Computed values

* MgO (space group Fm-3m, No. 225), PKA on the O sublattice, primary knock-on atom with 6 bonds to Mg, given 81 eV of kinetic energy along [0.63 1 -0.58], 40° from head-on with a bonded neighbor, aimed 0.9 Å wide of the Mg atom 3.5 Å ahead, one 184-atom simulation at 0 K: r2SCAN molecular dynamics kinetic energy of the struck atom (at 312.9 fs) 0.03 eV
* SiO2, PKA on the Si sublattice, alpha-quartz lattice, 180-atom simulation box at 0 K, single 35.7 eV recoil event along [0.27 -1 0.73 -0.64] from a site 4-fold coordinated by O, 49° off head-on with a bonded neighbor, O atom 3.3 Å along and 1.2 Å off the launch line: r2SCAN molecular dynamics kinetic energy of the struck atom (at 3.59 fs) 30.44 eV, kinetic energy of the struck atom (at 5.07 fs) 27.59 eV, kinetic energy of the struck atom (at 7.4 fs) 24.89 eV, kinetic energy of the struck atom (at 10.76 fs) 21.83 eV, kinetic energy of the struck atom (at 16.24 fs) 16.26 eV, kinetic energy of the struck atom (at 24.93 fs) 9.68 eV
* WS2, PKA on the S sublattice, 2H, atom with 3 W neighbours, 168-atom supercell, 0 K, lattice constants from r2SCAN+rVV10, PKA direction ≈3° from [11-20], 47° from the direction to a bonded neighbour, path passing 0.2 Å from the S atom 3.2 Å along it, one MD run with a 24.8 eV PKA: r2SCAN molecular dynamics kinetic energy of the struck atom (at 3.71 fs) 23.44 eV, kinetic energy of the struck atom (at 5.62 fs) 21.77 eV, kinetic energy of the struck atom (at 8.64 fs) 18.51 eV, kinetic energy of the struck atom (at 11.93 fs) 15.58 eV, kinetic energy of the struck atom (at 18.27 fs) 8.71 eV, kinetic energy of the struck atom (at 26.46 fs) 6.81 eV
* WSe2, recoiling W atom, 2H polytype, bonded to 6 Se, 150-atom cell at 0 K, at r2SCAN+rVV10's lattice, kicked along [-1 0.5 0.5 0.29], 24° from pointing at a bonded neighbour, on a line that passes 1.0 Å from the Se atom 2.3 Å ahead, one trajectory after a recoil of 35.7 eV: r2SCAN molecular dynamics kinetic energy of the struck atom (at 8.6 fs) 32.24 eV, kinetic energy of the struck atom (at 12.52 fs) 28.03 eV, kinetic energy of the struck atom (at 19.11 fs) 19.20 eV, kinetic energy of the struck atom (at 28.5 fs) 12.57 eV, kinetic energy of the struck atom (at 41.65 fs) 9.46 eV, kinetic energy of the struck atom (at 63.11 fs) 6.14 eV
* Si3N4, PKA on the N sublattice, β-Si3N4 lattice, threefold-axis site, 3 Si nearest neighbours, 182-atom supercell, 0 K, recoil roughly along a bond, 3° off it, toward that neighbour, 3° from the closest bond direction, 87° from the c axis, line passing 0.1 Å from the Si atom 1.7 Å ahead, one trajectory after a 51.4 eV kick: r2SCAN molecular dynamics kinetic energy of the struck atom (at 293.02 fs) 0.23 eV, kinetic energy of the struck atom (at 439.25 fs) 0.23 eV
* Sb2Te3, PKA on the Te sublattice, tetradymite structure, 3-fold coordinated by Sb, 140-atom supercell at 0 K, r2SCAN+rVV10 lattice constants, recoil ~3° from [0001] and 53° from a bond direction, impact parameter 2.3 Å with the Te atom 3.8 Å ahead, single trajectory at 11.9 eV recoil energy: r2SCAN molecular dynamics kinetic energy of the struck atom (at 884.1 fs) 0.26 eV, kinetic energy of the struck atom (at 1319.1 fs) 0.02 eV